DFT results

At the a collision-limit estimate on ωB97M(2)//PBE0-D3(BJ) level, the gas-phase reaction Sn(NMe2)(OiPr)3 → Sn(NMe2)(OiPr)2 + OiPr (remark: not checked against measurements) shows a log10(k∞,max/s⁻¹) at 200 °C of -14.4, a log10(k∞,max/s⁻¹) at 300 °C of -8.1 and a log10(k∞,max/s⁻¹) at 400 °C of -3.7.
At the a collision-limit estimate on r²SCAN-D4//PBE0-D3(BJ) level, the gas-phase reaction RuF4 → RuF3 + F (remark: not checked against measurements) shows a log10(k∞,max/s⁻¹) at 200 °C of -25.5, a log10(k∞,max/s⁻¹) at 300 °C of -18.0 and a log10(k∞,max/s⁻¹) at 400 °C of -12.7.
At the a collision-limit estimate on r²SCAN-D4//PBE0-D3(BJ) level, the gas-phase reaction Si(OEt)4 → Si(OEt)3 + OEt (remark: not checked against measurements) shows a log10(k∞,max/s⁻¹) at 200 °C of -31.3, a log10(k∞,max/s⁻¹) at 300 °C of -22.0 and a log10(k∞,max/s⁻¹) at 400 °C of -15.5.
According to a collision-limit estimate on ωB97M(2)//PBE0-D3(BJ), the gas-phase reaction TeCl2 → TeCl + Cl (remark: not checked against measurements; spin-orbit coupling is treated only roughly) has a log10(k∞,max/s⁻¹) at 200 °C of -11.5, a log10(k∞,max/s⁻¹) at 300 °C of -6.7 and a log10(k∞,max/s⁻¹) at 400 °C of -3.4.
According to a collision-limit estimate on r²SCAN-D4//PBE0-D3(BJ), the gas-phase reaction Mg(NMe2)2 → Mg(NMe2) + NMe2 (remark: not checked against measurements) has a log10(k∞,max/s⁻¹) at 200 °C of -8.0, a log10(k∞,max/s⁻¹) at 300 °C of -3.2 and a log10(k∞,max/s⁻¹) at 400 °C of 0.2.
At the a collision-limit estimate on CCSD(T)//PBE0-D3(BJ) level, the gas-phase reaction NbCl5(PH3) → NbCl5 + PH3 (remark: not checked against measurements; at the collision or kT/h limit) shows a log10(k∞,max/s⁻¹) at 400 °C of 13.1.
At the a collision-limit estimate on ωB97M-V//PBE0-D3(BJ) level, the gas-phase reaction Zr(NMe2)4(NH2Me) → Zr(NMe2)4 + MeNH2 (remark: not checked against measurements) shows a log10(k∞,max/s⁻¹) at 200 °C of 12.4.
According to a collision-limit estimate on PBE0-D3(BJ), the gas-phase reaction ReO3(OH) → ReO3 + OH (remark: not checked against measurements) has a log10(k∞,max/s⁻¹) at 200 °C of -30.3, a log10(k∞,max/s⁻¹) at 300 °C of -22.0 and a log10(k∞,max/s⁻¹) at 400 °C of -16.1.